Calculated properties

RPBE run on an N dangling bond (backed by two Ga and one Al) near the interface of Si3N4 on the polar faces of Al0.25Ga0.75N, 1.0 Å into the Al0.25Ga0.75N from interface 2, the N face, (000-1), of Al0.25Ga0.75N against Si3N4, total charge 0, reaction: N• + H2 → N-H + H (remark: one path at one site in one model; the bonds that change differ from those named; the released atom ends up bonded, not free; an end point may not be fully relaxed; more than one step, with one saddle converged; not checked against measurements) finished: ETS − E(DB⁰) − E(H₂, gas) = 1.29 eV
r²SCAN run on Ge dangling bond backed by two Si and one Ge near the interface of SiO₂ on relaxed Si₀.₇₅Ge₀.₂₅(001), 1.4 Å into the Si0.75Ge0.25 from interface 1, total charge 0, reaction: Ge• + H2 → Ge-H + H (remark: one path at one site in one model; the released atom ends up bonded, not free; the same calculation in HSE06 missed its lab check) finished: ETS − E(DB⁰) − E(H₂, gas) = 1.54 eV, FS energy referenced to the separated reactants, neutral dangling bond and gas-phase H₂ = 0.65 eV, reaction energy referenced to isolated reactants, with the products fully separated = 1.59 eV
HISS run on threefold-coordinated Ga atom with one dangling bond and three N neighbours, near the interface between Si₃N₄ and the polar faces of GaN, 0.6 Å into the GaN from interface 1, the Ga face, (0001), of GaN against Si3N4, total charge 0, reaction: Ga• + H2 → Ga-H + H (remark: one path at one site in one model; a route with other bond changes is lower; the released atom ends up bonded, not free; an end point may not be fully relaxed; more than one step, with one saddle converged; not checked against measurements) finished: ETS − E(DB⁰) − E(H₂, gas) = 1.52 eV
r²SCAN run on C DB backed by three Si atoms near the interface of SiO₂ with the polar faces of 4H-SiC, interface model 4, 0.8 Å into the 4H-SiC from interface 2, the C face, (000-1), of 4H-SiC against SiO2, total charge 0, reaction: C• + H2 → C-H + H (remark: one path at one site in one model; the same calculation in HSE06 missed its lab check) finished: ETS − E(DB⁰) − E(H₂, gas) = 0.99 eV, reaction energy referenced to isolated reactants, with the products fully separated = 0.33 eV
HSE run on N dangling bond (backed by three Ga) near the interface of HfO₂ on GaN(0001), 1.1 Å into the GaN from interface 2, the N face, (000-1), of GaN against HfO2, total charge 0, reaction: N• + H2 → N-H + H (remark: one path at one site in one model; the released atom ends up bonded, not free; may include a change elsewhere in the stack; not checked against measurements) finished: ETS − E(DB⁰) − E(H₂, gas) = 0.79 eV, FS energy referenced to the separated reactants, neutral dangling bond and gas-phase H₂ = -0.59 eV, reaction energy referenced to isolated reactants, with the products fully separated = -0.07 eV
HISS run on Ge dangling bond with two Ge and one Si back-bond near the SiO₂/Si₀.₂₅Ge₀.₇₅(001) interface, the Si₀.₂₅Ge₀.₇₅ relaxed, 0.5 Å into the Si0.25Ge0.75 from interface 2, total charge 0, reaction: Ge• + H2 → Ge-H + H (remark: one path at one site in one model; the released atom ends up bonded, not free; more than one step, with one saddle converged; the same calculation in HSE06 missed its lab check) finished: ETS − E(DB⁰) − E(H₂, gas) = 1.35 eV